First-principles data

Si(100)-(2×1), with one H on each dimer atom, surface Si atom (bonded to 3 Si, and to Si of the adsorbate; level with the adsorbate-free surface's top heavy atom) beside the adsorbed product of the step Si-H* + SiCl4 → Si-SiCl3* + HCl, coverage 0.85 per nm² | r²SCAN on r²SCAN+rVV10 geometries (remark: the product may have lower forms) | Si Bader charge (ground state): 0.15 e | Bader charge of Si with the core hole (hole charge included): -1.48 e
α-quartz silica (P3$_2$21, no. 154), O$_{\mathrm{i}}$–H$_{\mathrm{i}}$ complex, charge +1, atom: Si with 4 O at 1.58 to 1.76 Å, 2.5 Å from the defect | r2SCAN | net Bader charge on Si in the ground state: 3.22 e | shift in the QTAIM atomic charge of Si from its value in the defect-free crystal: -0.01 e
bare NiSi(010), in the setting Pnma, whose b is the shortest axis, surface Si atom (bonded to 4 Ni and Si, and to Cl of the adsorbate; 0.1 Å above the adsorbate-free surface's top heavy atom) beside reacted SiCl4 (split into Cl3Si (on Ni and Si) and Cl (on Si)), coverage 0.89 per nm² | r²SCAN on r²SCAN+rVV10 geometries (remark: the thin slab distorts; the surface is metastable, as it has a lower form; other products may be lower) | Si Bader charge (ground state): 0.88 e | Bader charge of Si with the core hole (hole charge included): 0.10 e
amorphous Si$_3$N$_4$ with areal densities of 4.3 × 10¹⁴ NH$_2$/cm² and 4.3 × 10¹⁴ NH/cm², surface Si atom (bonded to 4 N, and to O of the adsorbate; 1.7 Å below the adsorbate-free surface's top heavy atom) beside intact adsorbed O3, adsorbed at an areal density of 0.86/nm² | r²SCAN on r²SCAN+rVV10 geometries (remark: one small patch, and a learned potential made the glass; the surface is metastable, as it has a lower form; at best metastable, as a reacted form is lower) | Si Bader charge (ground state): 3.07 e | Bader charge of Si with the core hole (hole charge included): 2.89 e
4H-silicon carbide, O$_{\mathrm{i}}$–F$_{\mathrm{C}}$ complex, 4H polytype, +1 charge state, C site with 4 Si neighbors at 1.89 Å | r2SCAN | mean Bader charge on the 2 Si atoms in the lower-valued of 2 groups at 2.1 Å from the defect centre: 2.80 e | net Bader charge of one silicon atom located 2.1 Å from the center of the defect, for the higher-valued of 2 kinds of site there: 2.85 e | Bader partial charge q on one silicon atom lying 2.2 Å from the defect center: 2.86 e | ⟨q$_{Bader}$⟩ over 4 C atoms at 3.0 Å from the defect centre: -2.71 e | ⟨q$_{Bader}$⟩ over 4 C atoms at 3.1 Å from the defect centre: -2.73 e | ⟨q$_{Bader}$⟩ over 4 C atoms at 3.3 Å from the defect centre: -2.74 e
clean Si-Co-Si trilayer-terminated CoSi$_2$(111), surface Si atom (bonded to 3 Co and 3 Si, and to N of the adsorbate; 0.1 Å below the adsorbate-free surface's top heavy atom) beside intact adsorbed NH3, adsorbed at an areal density of 0.91/nm² | r²SCAN on r²SCAN+rVV10 geometries | Si Bader charge (ground state): 0.86 e | Bader charge of Si with the core hole (hole charge included): 0.00 e